Computed values

Within PBEsol (partly with r2SCAN force constants) + T-matrix and Boltzmann transport, a N-for-As substitution (N(As)) in cubic boron arsenide (space group F-43m, #216) (-1 charge state, 1 unpaired spin, N displaced from the lattice site on relaxation, without phonon-carrier scattering) (remark: the same calculation in r2SCAN missed its lab check on dopants that give free carriers; leaves out scattering by the defect's spin or reorientation; from a small supercell, whose images affect the defect strongly) is found to have a phonon thermal conductivity at 300 K and a defect density of 1 × 10¹⁷ cm⁻³ of 1230 W m-1 K-1, a phononic thermal conductivity at 300 K with 1 × 10¹⁸ defects per cubic centimeter of 1060 W m-1 K-1, a κph (T = 300 K, n_def = 1 × 10¹⁹ cm⁻³) of 488 W m-1 K-1, a kph (300 K, defect conc. 1e20 cm⁻³) of 138 W m-1 K-1 and a phonon thermal conductivity at 300 K and a defect density of 1 × 10²¹ cm⁻³ of 47.3 W m-1 K-1. Within DFT (r2SCAN), an unsupported (100) film with a thickness of 0.46 nm, made of ZrN (zirconium mononitride) (space group Fm-3m, #225) (2-layer slab at 300 K, current in the [001] direction) (remark: not checked against measurements) is found to have a ballistic electrical conductance per unit width with a rigid -0.2 eV shift of the Fermi level of 6.41 G₀/nm, a ballistic electrical conductance per unit width with a rigid -0.1 eV shift of the Fermi level of 7.04 G₀/nm, a ballistic electrical conductance per unit width with a rigid +0.1 eV shift of the Fermi level of 7.68 G₀/nm and a ballistic electrical conductance per unit width with a rigid +0.2 eV shift of the Fermi level of 8.06 G₀/nm.